When Al at the Σ5 (001) twist grain boundary in fcc Rh (substituting for Rh, 2.77 solute atoms per nm²) is calculated with DFT (r2SCAN), the minimum Al-Rh distance is 2.45 Å, the Bader-analysis charge state of the aluminum solute (negative = electrons gained) is 2.08 e and the solute-induced expansion normal to the boundary (relative to the clean boundary) is -0.02 Å.